When the reaction CCHCC* → CHC* + C2* on Al/Co-terminated CoAl(110) is calculated with rev-vdW-DF2, the C-C distance in the transition state (breaking bond) is 2.13 Å, the magnitude of the transition state's imaginary frequency (rigid slab) is 270 cm-1, the net Bader charge on the adsorbate in the transition state is -2.47 e and the zero-point correction to the forward barrier is -0.05 eV. We ran rev-vdW-DF2 on cyclo[C(CH)CCCHCH]* → CHCCHCHCC* on Si-terminated IrSi(011) (b < a < c) (remark: the barrier may be too low, as DFT didn't follow the whole path) and found that its C-C distance in the transition state (breaking bond) is 2.33 Å, its magnitude of the transition state's imaginary frequency (rigid slab) is 295 cm-1, its net Bader charge on the adsorbate in the transition state is -1.40 e and its zero-point correction to the forward barrier is -0.10 eV. When loss of a C atom from CH$_{3}$C* to the Mo(111) surface, leaving CH$_{3}$* + C* is calculated with rev-vdW-DF2, the C-C distance in the transition state (breaking bond) is 2.13 Å, the magnitude of the transition state's imaginary frequency (rigid slab) is 327 cm-1, the net Bader charge on the adsorbate in the transition state is -1.23 e and the zero-point correction to the forward barrier is -0.08 eV. We ran rev-vdW-DF2 on the elementary step CH$_{3}$C* → CH$_{3}$* + C* on Mo$_{3}$Si(110) with Si termination and found that its C-C distance in the transition state (breaking bond) is 2.10 Å, its magnitude of the transition state's imaginary frequency (rigid slab) is 483 cm-1, its net Bader charge on the adsorbate in the transition state is -1.47 e and its zero-point correction to the forward barrier is -0.07 eV.